Simulation summary

[LAK on r2SCAN geometries] F-43m ZnTe host with phosphorus incorporated at 3.12% of the tellurium lattice positions (5.6×10²⁰ cm⁻³), periodically arranged neutral impurities, cell dimensions from r2SCAN+rVV10 for the undoped crystal, no spin-orbit interaction (remark: not checked against measurements): conduction band energy at the L point with respect to the CBM in the pristine host = 0.255 eV, L-valley energy shift with respect to the CB edge due to doping = 0.024 eV
[LAK on r2SCAN geometries] crystalline SiGe (F-43m) containing 6.25 S_Ge impurities per hundred Ge sites (1.5×10²¹ cm⁻³), atomically ordered alloy, neutral dopants on a regular lattice, r2SCAN cell of the dopant-free crystal, SOC off (remark: not checked against measurements; its carriers are neither clearly free nor bound): conduction band energy at the L point with respect to the CBM in the pristine host = 0.450 eV
[LAK on r2SCAN geometries] AlSb (F-43m) with C on 3.12% of the Al sites (5.4×10²⁰ cm⁻³), periodic array of neutral dopants, at the undoped r2SCAN+rVV10 lattice, no spin-orbit coupling (remark: not checked against measurements): conduction band energy at the L point with respect to the CBM in the pristine host = 0.216 eV, L-valley energy shift with respect to the CB edge due to doping = 0.021 eV, position of the Γ conduction-band minimum relative to Ec before doping = 0.705 eV, change in Γ-valley energy upon doping, measured from the conduction band edge = -0.065 eV
[LAK on r2SCAN geometries] F-43m GaSb host with aluminum incorporated at 3.12% of the gallium lattice positions (5.5×10²⁰ cm⁻³), periodically arranged neutral impurities, cell dimensions from r2SCAN+rVV10 for the undoped crystal, no spin-orbit interaction (remark: not checked against measurements): conduction band energy at the L point with respect to the CBM in the pristine host = 0.126 eV, L-valley energy shift with respect to the CB edge due to doping = -0.021 eV, Ec(0.81 ΓX) − E_CBM in the undoped host = 0.455 eV, doping-induced change in the Δ-valley energy (k = 0.81 ΓX) relative to the conduction band edge = -0.037 eV
[LAK on r2SCAN geometries] crystalline GaAs (F-43m) containing 6.25 Hf_Ga impurities per hundred Ga sites (1.4×10²¹ cm⁻³), neutral dopants arranged periodically, fixed undoped r2SCAN cell, without spin-orbit interaction (remark: not checked against measurements): conduction band energy at the L point with respect to the CBM in the pristine host = 0.276 eV, L-valley energy shift with respect to the CB edge due to doping = -0.085 eV
[LAK on r2SCAN geometries] F-43m SiGe host with beryllium incorporated at 1.56% of the silicon lattice positions (3.7×10²⁰ cm⁻³), atomically ordered alloy, neutral dopants on a regular lattice, r2SCAN cell of the dopant-free crystal, SOC off (remark: not checked against measurements): conduction band energy at the L point with respect to the CBM in the pristine host = 0.451 eV, L-valley energy shift with respect to the CB edge due to doping = -0.006 eV
[TASK on r2SCAN geometries] F-43m SiGe host with vanadium incorporated at 1.56% of the germanium lattice positions (3.7×10²⁰ cm⁻³), atomically ordered alloy, neutral dopants on a regular lattice, r2SCAN cell of the dopant-free crystal, SOC off (remark: not checked against measurements): conduction band energy at the L point with respect to the CBM in the pristine host = 0.541 eV, L-valley energy shift with respect to the CB edge due to doping = 0.002 eV